First-principles data

We ran GFN1-xTB (tight binding) on CoNiSi4 in P4/mmm (-1% biaxial strain in the (001) plane) and found that its strain-induced change in total energy is 1.067 meV atom⁻¹ and its average of the two in-plane principal stresses (tension taken as positive) is -1.118 GPa.

We ran MACE-MPA-0 (machine-learned potential) on hexagonal Ga3V3N8 in P-6, No. 174 (+0.8% uniaxial strain along [11-20]) and found that its strain-induced change in total energy is 0.148 meV atom⁻¹ and its tension-positive uniaxial stress is 0.408 GPa.

We ran MACE-MPA-0 (machine-learned potential) on orthorhombic MgZn2O3 in Cmc21, No. 36 (+4.5% shear strain between [010] and [100]) and found that its strain-induced change in total energy is 3.173 meV atom⁻¹ and its shear stress is 1.828 GPa.

We ran EAM (force field) on rhombohedral CoCu2Al2 in R3m, No. 160 (+2% biaxial strain in the (0001) plane, other dimensions held) and found that its strain-induced change in total energy is 6.615 meV atom⁻¹ and its average of the two in-plane principal stresses (tension taken as positive) is 3.888 GPa.

When In4PSb3 in Cm (+0.8% biaxial strain in the (010) plane) is calculated with PET-OMAD-S+D3(BJ) (machine-learned potential), the strain-induced change in total energy is 1.040 meV atom⁻¹ and the average of the two in-plane principal stresses (tension taken as positive) is 0.696 GPa.

We ran MACE-MPA-0 (machine-learned potential) on SnSi7 in P3m1 (+3.6% uniaxial strain along [0001], other dimensions held) and found that its strain-induced change in total energy is 14.36 meV atom⁻¹ and its tension-positive uniaxial stress is 5.523 GPa.

When rocksalt AgBr in Fm-3m, No. 225 (+0.5% biaxial strain in the (111) plane) is calculated with GGA-PBEsol, the strain-induced change in total energy is 0.125 meV atom⁻¹ and the average of the two in-plane principal stresses (tension taken as positive) is 0.176 GPa.

We ran MACE-MPA-0+D3(BJ) (machine-learned potential) on IrCoSi2 in P21 (+1.2% biaxial strain in the (001) plane) and found that its strain-induced change in total energy is 4.059 meV atom⁻¹ and its average of the two in-plane principal stresses (tension taken as positive) is 4.489 GPa.

We ran GGA-PBEsol on Ge2SeTe in P3m1 (+1.5% uniaxial strain along [11-20]) and found that its strain-induced change in total energy is 1.215 meV atom⁻¹ and its tension-positive uniaxial stress is 1.166 GPa.

When trigonal ordered Hf0.5Ti0.5S2 in P-3m1, No. 164 (-1.2% uniaxial strain along [0001]) is calculated with r2SCAN+rVV10, the strain-induced change in total energy is 0.547 meV atom⁻¹ and the tension-positive uniaxial stress is -0.521 GPa.

When tetragonal AgCuSn in I4/mmm, No. 139 (-1% uniaxial strain along [110]) is calculated with PET-MAD-S 1.6 (machine-learned potential), the strain-induced change in total energy is 0.363 meV atom⁻¹ and the tension-positive uniaxial stress is -0.608 GPa.

When a free-standing 2D crystal of Bi2SbAsSe3Te3 (+2% biaxial strain in its plane) is calculated with PET-OMat-S (machine-learned potential), the strain-induced change in total energy is 4.973 meV atom⁻¹ and the average in-plane stress (tensile positive) is 1.239 N/m.

We ran SevenNet-0 (machine-learned potential) on orthorhombic Ga2AlAs3 in Imm2, No. 44 (+1.6% uniaxial strain along [010]) and found that its strain-induced change in total energy is 1.428 meV atom⁻¹ and its tension-positive uniaxial stress is 1.210 GPa.

When orthorhombic ZrSi3O8 in Fmm2, No. 42 (-3% uniaxial strain along [001], other dimensions held) is calculated with rigid-ion Morse (force field), the strain-induced change in total energy is 8.303 meV atom⁻¹ and the tension-positive uniaxial stress is -4.098 GPa.

We ran SevenNet-l3i5 (machine-learned potential) on monoclinic ordered CuIn0.75Al0.25O2 in C2/m, No. 12 (+0.75% biaxial strain in the (001) plane) and found that its strain-induced change in total energy is 1.084 meV atom⁻¹ and its average of the two in-plane principal stresses (tension taken as positive) is 1.748 GPa.

We ran SevenNet-0 (machine-learned potential) on laffittite (AgHgAsS3) (-1.6% biaxial strain in the (010) plane) and found that its strain-induced change in total energy is 1.249 meV atom⁻¹ and its average of the two in-plane principal stresses (tension taken as positive) is -0.516 GPa.